formula & symmetry & functional & formation energy [eV per atom] & experiment \\
\hline
Ba2 Bi2 O1 Sr2 & I4/mmm & r2SCAN+rVV10 & -1.78 & - \\
As2 Ca1 Zr1 & R$\bar{3}$m & r2SCAN & -1.41 & - \\
Rb2LiPS4 & Fddd & r2SCAN & -1.19 & - \\
Rb2HgSnS4 & C2 & r2SCAN+rVV10 & -0.90 & - \\
Cu2CoSiO5 & C2/m & r2SCAN+U & -1.67 & - \\
O25 P6 Sr10 & P3 & r2SCAN & -3.14 & - \\
La1 Li2 O7 Ta2 & I4/mmm & r2SCAN & -3.04 & - \\
C1 Mg1 N2 & R$\bar{3}$m & r2SCAN+rVV10 & -0.79 & formation enthalpy = -60.3 kcal/mol (298 K) \\